Simulation summary

compound & symmetry & case & functional & remark & result \\
\hline
BaRh2Ge2 & I4/mmm & - & PBE & - & net magnetization 0.00 μB/atom \\
MoC on 2.9 nm HfO2 and 0.4 nm SiO2, cap plane with 1 Al, contact plane with 2 Pt & - & - & PBEsol interface line-up with HSE06 oxide band edges & - & effective work function φ_eff 4.58 eV \\
K3ScBr6 & R3 & - & r2SCAN+rVV10 & - & formation energy -1.97 eV/atom \\
half-Heusler VRuSb & - & - & r2SCAN+rVV10 & - & net magnetization 0.00 μB/atom \\
Cs2Na3InO4 (cesium sodium indium oxide) & No. 72 & - & r2SCAN & - & computed minimum vertical gap between the valence and conduction bands 2.73 eV \\
Si: the Si(001) surface with 2 B, 1 P and 2 H added, and 2 Si removed, structure dfd3c9 & - & - & r2SCAN & - & E_rel (start = 0) -0.37 eV \\
Cs-Ra-Ba-Pt compound CsRaBaPt & No. 156 & (0001) surface & r2SCAN+rVV10 & - & E_surf 0.20 J m-2 \\
Ca3(PO4)2 & No. 166 & - & DD-r2SCANH & - & computed electronic band gap 9.46 eV \\
Dy-Pd-Cd compound Dy5Pd2Cd & No. 140 & - & r2SCAN & 4f moments left out; the magnetic order is undecided & net magnetization 0.07 μB/atom \\
SnSe with Tl impurities at 10^20.4 cm⁻³, grown at 200 °C under conditions corresponding to 1 on a scale from anion-poor (0) to anion-rich (1) & - & - & r2SCAN & - & log₁₀ of the free-hole density n_h in cm⁻³ 20.40; log10 of the solubility limit in cm⁻³ 20.13 \\
NaSrErF6 (sodium strontium erbium fluoride) & No. 143 & - & r2SCAN & 4f moments left out & net magnetization 0.00 μB/atom \\
Ce-Ni-Ga compound CeNiGa2 & No. 65 & - & BEEF-vdW & the magnetic order is undecided & highest magnetic moment on any atom 0.82 Bohr magnetons; J_s 0.13 T; absolute spin polarisation at the Fermi level 56 %; magnetic energy difference ΔE = E_other − E_FM (lowest-energy other order) -4 meV per magnetic atom \\